DFT results

1. LaInGe (C2/m): DFT-r2SCAN cell volume per atom 25.8 Å³/atom
2. hexagonal Al₃As₂Sb (P6₃mc, No. 186): DFT-r2SCAN cell volume per atom 25.0 Å³/atom